Calculated properties

Within r2SCAN, CrCu2 [I4/mmm] (on the lattice of CrAu2) is found to have a total magnetic moment per atom of 0.00 μ_B/atom.